Compound, Space group, Functional, Volume [Å³/atom]
Hg8S6TeSe, Pm, SOGGA, 26.6
orthorhombic scandium sesquiselenide (Sc2Se3), #62, r2SCAN+D3(BJ)-ATM, 21.3